DFT results

compound; space group; observed; method; remark; total magnetic moment per atom [μB per atom]
orthorhombic SnNa2I4; Fmmm, No. 69; -; r2SCAN; -; 0.0
orthorhombic ZrLiCsTe3; Cmcm, No. 63; -; r2SCAN; -; 0.0
monoclinic K3P4F3; P2/m, No. 10; -; r²SCAN+rVV10; -; 0.0
orthorhombic BeLiB2N3; Cmcm, No. 63; -; r²SCAN+rVV10; -; 0.0
orthorhombic HSQ (H2Si2O3); Fdd2, No. 43; -; r2SCAN; -; 0.0
LiZnSb; F-43m; -; r2SCAN; -; 0.0
CsSrAs; P-62m; -; r²SCAN+rVV10; -; 0.0
cubic Co2FeTi; Fm-3m, No. 225; -; r2SCAN; -; 1.4
tetragonal Mg2NaKF6; I4mm, No. 107; -; r2SCAN; -; 0.0
rhombohedral thallium hexachlorohafnate (Tl2HfCl6); R-3, No. 148; -; r²SCAN+rVV10; -; 0.0
D022 titanium trialuminide; I4/mmm, No. 139; -; PBEsol; -; 0.0
Ni2MnGa; I4/mmm; Ni2MnGa (Fm-3m): saturation moment per atom 1.04 μB; r2SCAN; -; 1.2
rhombohedral FeAgLi2F6; R3, No. 146; -; r²SCANh; -; 0.0
LaMnO3; R-3c; -; r2SCAN; -; 0.8
monoclinic iridium monophosphide (IrP); P21/c, No. 14; -; PBEsol; -; 0.0
monoclinic CdLiPS3; Cc, No. 9; -; r2SCAN; -; 0.0
cubic Be4CuPt; F-43m, No. 216; -; r2SCAN; -; 0.0
ZnSiP2; P-4m2; -; r2SCAN; -; 0.0
rhombohedral Rb2SbSiF9; R3m, No. 160; -; r2SCAN; -; 0.0
SrZnNBr; Cmcm; -; r2SCAN; -; 0.0
orthorhombic Sr3SiI2; Immm, No. 71; -; r²SCAN+rVV10; -; 0.0
ScZn3; P63/mmc; -; r²SCAN+rVV10; -; 0.0
MgRh; P-6m2; -; r2SCAN; -; 0.0
YScSn; Pnma; -; r2SCAN; -; 0.6
cubic OsTcTaZr; F-43m, No. 216; -; r2SCAN; -; 0.0
La3MnAlS7; P63; -; r2SCAN; -; 0.0
cubic germanium monophosphide (GeP); Fm-3m, No. 225; -; PBEsol; -; 0.0
rhombohedral Cr2BaK2O8; R-3m, No. 166; -; r2SCAN; -; 0.0
tetragonal chromium disilicide (CrSi2); I4/mmm, No. 139; -; PBEsol; -; 0.0
tetragonal ScDyOS2; P4/nmm, No. 129; -; r2SCAN; 4f moments left out; 0.0
trigonal lithium tetrahydroborate (LiBH4); P3m1, No. 156; -; PBE; -; 0.0
hexagonal TlAgTh; P63mc, No. 186; -; PBEsol; -; 0.0